Simulation summary

DFT-r2SCAN gives BaPtGe2 (Cmcm) a unscreened plasma energy of free electrons of 3.97 eV, a least unscreened plasma energy over polarisations of 2.34 eV, a lowest plasmon of 12.12 eV, a sunlight absorbed by an opaque piece of 50 %, a daylight through a 10 nm film of 36 % and a width of hyperbolic range of 0.00 eV.
DFT-r2SCAN predicts that CaYGa$_2$Al$_2$ (P$\bar{3}$m1, #164) has a unscreened plasma energy of free electrons of 3.54 eV, a least unscreened plasma energy over polarisations of 2.48 eV, a lowest plasmon of 13.29 eV, a sunlight absorbed by an opaque piece of 50 %, a daylight through a 10 nm film of 33 % and a width of hyperbolic range of 0.00 eV.